Computed values

amorphous SiO2 with 4.1 OH per nm², reaction O-H* + Hf(NEtMe)4 → O-Hf(NEtMe)3* + HNEtMe (Hf(NEtMe)4 = tetrakis(ethylmethylamido)hafnium) at a full inhibitor layer of (dimethylamino)trimethylsilane (bound by SiMe3(NMe2) + H* → SiC3H9* + C2H7N; 2.8 per nm²), 1.45 nm² cell by r2SCAN+rVV10 (remark: an unconfirmed saddle; one patch of a glass that a learned potential made; the slab has a lower form) => Bader partial charge on the reacting O atom in the transition-state structure -1.60 e, Bader partial charge on the reacting H atom in the transition-state structure 0.46 e, Bader partial charge on the reacting Hf atom in the transition-state structure 2.43 e, Bader partial charge on the reacting N atom in the transition-state structure -1.17 e
clean amorphous HfO2 surface, etch step *HfBr3 + HBr(g) → *HfBr3-Br + H (on 1 O) (HBr splitting its H-Br bond; once the site has reacted with 3 HBr), 1.19 nm² cell by r2SCAN+rVV10 (remark: one patch of a glass that a learned potential made; the saddle covers only a later part of the step; the saddle may be that of another motion) => net Bader charge on the reacting O atom at the saddle point -1.25 e, net Bader charge on the reacting Hf atom at the saddle point 2.46 e, net Bader charge on the reacting Br atom at the saddle point -0.66 e, net Bader charge on the reacting H atom at the saddle point 0.62 e